Simulation summary

Compound; Symmetry; Case; Method; Result; experimental value
tetragonal AlNaGe; P4/nmm, no. 129; -; PBEsol; "density 3.23 g/cm³; states at Fermi level 0.17 per eV per atom"; -
NaHf2PS2; P-3m1; -; r²SCAN; "density 6.92 g/cm³; energy above competing phases -9 meV/atom; cohesive energy 5.48 eV/atom; states at Fermi level 0.24 per eV per atom"; -
tetragonal MoVH₄; P4/mmm, no. 123; without spin polarization; r²SCAN; "density 6.31 g/cm³; cohesive energy 3.35 eV/atom; states at Fermi level 0.546 per eV per atom"; -
orthorhombic CoWB; Pnma, no. 62; -; r²SCAN; "density 13.92 g/cm³; energy above competing phases -16 meV/atom; cohesive energy 6.67 eV/atom; states at Fermi level 0.20 per eV per atom"; density = 13.69 g/cm³
triclinic LiGeI₃; P1, no. 1; -; r²SCAN+rVV10; "density 4.67 g/cm³; energy above competing phases 31 meV/atom; cohesive energy 2.71 eV/atom"; -
KBe4SiAs2; P4/mmm; -; r²SCAN; "density 3.13 g/cm³; energy above competing phases 69 meV/atom; cohesive energy 3.52 eV/atom; states at Fermi level 0.19 per eV per atom"; -
Mg3NiPd2Sn3; I-4m2; -; r²SCAN; "density 6.43 g/cm³; energy above competing phases 7 meV/atom; cohesive energy 3.54 eV/atom; states at Fermi level 0.45 per eV per atom"; -
Li2YZn2As2; R-3m; -; r²SCAN; "density 5.28 g/cm³; energy above competing phases 230 meV/atom; cohesive energy 2.94 eV/atom; states at Fermi level 0.23 per eV per atom"; -
rhombohedral InNaI₂; R3̄m, no. 166; -; r²SCAN+rVV10; "density 4.40 g/cm³; energy above competing phases 44 meV/atom; cohesive energy 2.62 eV/atom"; -
BaCuGe; P63/mmc; -; r²SCAN; "density 5.83 g/cm³; energy above competing phases 70 meV/atom; cohesive energy 3.68 eV/atom; states at Fermi level 0.69 per eV per atom"; -
orthorhombic TiMgLa₂O₆; Pmma, no. 51; -; r²SCAN; "density 6.08 g/cm³; energy above competing phases 28 meV/atom; cohesive energy 6.67 eV/atom"; -
orthorhombic ordered In₀.₂Al₀.₈Sb; Imm2, no. 44; -; r²SCAN+rVV10; "density 4.57 g/cm³; energy above competing phases 3 meV/atom; cohesive energy 3.39 eV/atom"; -
orthorhombic VSnNaO₄; Cmcm, no. 63; -; r²SCAN+rVV10; "density 4.10 g/cm³; energy above competing phases 104 meV/atom; cohesive energy 5.14 eV/atom"; -
monoclinic PbPdK; P2₁/m, no. 11; -; r²SCAN; "density 6.33 g/cm³; energy above competing phases -35 meV/atom; cohesive energy 2.93 eV/atom; states at Fermi level 0.26 per eV per atom"; -
tetragonal Sc₂Pr₂SrO₇; I4/mmm, no. 139; -; r²SCAN; "density 5.63 g/cm³; energy above competing phases 49 meV/atom"; -
rhombohedral RbAsF₆; R3̄, no. 148; -; r²SCAN; "density 3.79 g/cm³; energy above competing phases -256 meV/atom; cohesive energy 3.77 eV/atom"; -
orthorhombic PbBrCl; Pnma, no. 62; -; r²SCAN+rVV10; "density 6.58 g/cm³; cohesive energy 3.24 eV/atom"; -
anticotunnite Na₂S; -; -; r²SCAN; "density 2.04 g/cm³; energy above competing phases 35 meV/atom; cohesive energy 2.94 eV/atom"; Na2S (Fm-3m): density = 1.86 g/cm³ (298 K), cohesive energy = 208 kcal/mol (298 K)
tetragonal ordered Hg₀.₅Zn₀.₅I₂; I4̄, no. 82; -; vdW-DF-cx; "density 5.67 g/cm³; energy above competing phases -2 meV/atom"; -
hexagonal CsAs; P6₃/mmc, no. 194; -; r²SCAN; "density 3.71 g/cm³; energy above competing phases 69 meV/atom; cohesive energy 2.30 eV/atom"; -
cubic Pd₇CaH₂; Fm3̄m, no. 225; -; r²SCAN; "density 9.95 g/cm³; energy above competing phases 6 meV/atom; cohesive energy 3.84 eV/atom; states at Fermi level 0.51 per eV per atom"; -
Sr3P2; P-3m1; -; r²SCAN; "density 3.42 g/cm³; cohesive energy 3.68 eV/atom"; Sr3P2 (phase not stated): density = 2.68 g/cm³
YSbSe; P4/nmm; -; rev-vdW-DF2; "density 6.36 g/cm³; energy above competing phases -26 meV/atom; states at Fermi level 0.09 per eV per atom"; -
rhombohedral HgBC₄N₄; R3̄, no. 148; -; r²SCAN; "density 1.59 g/cm³; energy above competing phases 629 meV/atom; cohesive energy 5.28 eV/atom"; -
monoclinic CF₅Cl; Pm, no. 6; -; rev-vdW-DF2; "density 1.90 g/cm³; energy above competing phases 54 meV/atom"; -
Ca2Rh2Zn; C2/c; -; r²SCAN; "density 5.74 g/cm³; energy above competing phases 26 meV/atom; cohesive energy 3.77 eV/atom; states at Fermi level 0.49 per eV per atom"; -
rhombohedral TbNa₂RbCl₆; R3, no. 146; -; PBEsol; density 2.97 g/cm³; -
tetragonal BaHCl; P4/nmm, no. 129; -; r²SCAN+D3; "density 4.19 g/cm³; energy above competing phases -45 meV/atom"; density = 4.15 g/cm³ (PbFCl type)
hexagonal NbSb; P6₃/mmc, no. 194; -; r²SCAN+rVV10; "density 8.51 g/cm³; energy above competing phases 151 meV/atom; cohesive energy 5.00 eV/atom; states at Fermi level 0.40 per eV per atom"; -
orthorhombic CdNaAs; Pnma, no. 62; -; r²SCAN; "density 5.14 g/cm³; energy above competing phases -99 meV/atom; cohesive energy 2.18 eV/atom"; -
YTl2O; P4/nmm; -; r²SCAN+rVV10; "density 9.81 g/cm³; energy above competing phases 25 meV/atom; cohesive energy 4.69 eV/atom; states at Fermi level 0.27 per eV per atom"; -
rhombohedral In₃Zn; R3̄m, no. 166; -; r²SCAN; "density 7.14 g/cm³; cohesive energy 2.12 eV/atom; states at Fermi level 0.37 per eV per atom"; -